First-principles data

Within LC-ωPBE, a Mo_Ga center (site 2 of 2) in CaGa₄O₇ in C2/c, monoclinic (1 in 16) (remark: doubtful: differences from other cells or methods may come from unequal k-meshes, smearings or other settings) is found to have a highest spin moment of any atom of 0.626 μ_B.

A neutral V_Se center in β-indium monoselenide (32-atom cell, Se-rich) was studied in DFT-LDA (remark: doubtful: it includes the strain energy of another functional's geometry), where its E_f equals 2.5 eV.